DFT results

- monoclinic silver mercury iodide (Ag2Hg2I3) (C2/m): r2SCAN+rVV10 d_NN(Ag–I) 2.81 angstrom, shortest Hg–Hg bond length 2.82 angstrom
- LaPd2AlSn (P4/nmm): r2SCAN meta-GGA wavelength of the reflectance dip 420 nm, minimum reflectance of the dip 32 %
- tetragonal Ta-Mo compound TaMo3 (P4/nmm): r2SCAN meta-GGA spectral extent of optical hyperbolicity 0.00 eV, absorptive part ε_2 of the interband dielectric function averaged from 800 to 2500 nm 43
- LaTaIr2Al (I-4m2): r2SCAN meta-GGA absorptive part of the interband relative permittivity at 0.5 eV 59, absorptive part of the interband relative permittivity at 0.75 eV 53, absorptive part of the interband relative permittivity at 1 eV 31, absorptive part of the interband relative permittivity at 1.25 eV 21, absorptive part of the interband relative permittivity at 1.5 eV 18, absorptive part of the interband relative permittivity at 2 eV 15